First-principles data

[RPBE] Cl substituting for Al at the Σ3 (112)[1-10] symmetric tilt grain boundary in CsCl-type NiAl, 1.24 solute atoms per nm² (remark: not checked against measurements): segregation energy from the same sort of site in bulk NiAl (negative if bound) at the most stable site = -0.65 eV